DFT (r2SCAN) predicts that the Rh-Pt-Zn compound RhPt₂Zn₈ (No. 71) has an intensity reflection coefficient at 450 nm of 47 %, an intensity reflection coefficient at 550 nm of 55 %, an intensity reflection coefficient at 633 nm of 59 % and an intensity reflection coefficient at 650 nm of 61 %.
DFT (r2SCAN) gives NbNi₂B₄ (niobium nickel boride) (No. 71) an intensity reflection coefficient at 450 nm of 45 %, an intensity reflection coefficient at 550 nm of 51 %, an intensity reflection coefficient at 633 nm of 53 % and an intensity reflection coefficient at 650 nm of 54 %.